First-principles data

When trigonal InGa₅Sb₆ in P3m1 ((101̄0) plane strained biaxially by -3%) is calculated with PBEsol (remark: without LO-TO splitting), the highest phonon wavenumber at q = 0 (without LO–TO splitting) is 226 cm^-1.
We ran r2SCAN on orthorhombic Sc₅GaN₆ in Pmmm and found that its reciprocal of the direction-averaged inverse hole effective mass is 0.389 m_e.
We ran PBEsol on hexagonal Hf₄ZnAlC₂ in P6̄m2 (remark: without LO-TO splitting) and found that its highest phonon wavenumber at q = 0 (without LO–TO splitting) is 601 cm^-1.
When tetragonal FeCu₂In₄ in I4/mmm is calculated with PBEsol (remark: not the ground state), the cell volume per atom is 17.7 Å³/atom.
When monoclinic ordered Cd₀.₂₅Hg₀.₂₅Zn₀.₅S in Cm (-0.75% [010] uniaxial strain) is calculated with r2SCAN, the static dielectric constant κ is 11.3.
When Mg4SnSiO8 in P3m1 is calculated with PET-OMAD-S+D3(BJ) (machine-learned potential), the polycrystalline shear modulus in the Voigt-Reuss-Hill approximation is 52.32 GPa, the E_VRH is 136.3 GPa, the elastic stiffness coefficient c11 is 166.2 GPa, the elastic stiffness coefficient c12 is 78.41 GPa, the elastic stiffness coefficient c13 is 65.11 GPa and the elastic stiffness coefficient c33 is 318.5 GPa.
When monoclinic MgPbS₂ in C2/m is calculated with r2SCAN, the formation energy is -1.11 eV per atom.
We ran HISS+SOC on orthorhombic ordered In₀.₇₅Ga₀.₂₅P₀.₅Sb₀.₅ in Pmm2 and found that its computed band gap E_g is 0.63 eV.